r2SCAN meta-GGA gives La2Ag3Ga4Al (space group P-4m2) an imaginary part of the interband dielectric function at 3 eV of 12 and an imaginary part of the interband dielectric function at 5 eV of 6.9.

r2SCAN meta-GGA predicts that CrPdPt$_3$ (space group #12) has a V/N of 14.8 A^3/atom.

r2SCAN+rVV10 predicts that K2U2Se5 (space group Cmce) has a saturation magnetic polarisation J$_s$ of 0.19 T.

r2SCAN meta-GGA gives Pd$_2$Pt$_8$Ru (space group #12) a saturation magnetic polarisation J$_s$ of 0.35 T and a spin polarization at E$_F$ of 2 %.